{"formula": "Ti substituting for Si at the (114)[1-10] symmetric tilt grain boundary in C11b WSi2", "case": "one solute atom per 0.82 nm²", "xc": "PBEsol", "remark": "not checked against measurements", "E_seg,min (from a substitutional site in bulk WSi2, negative if bound) [eV]": -1.45}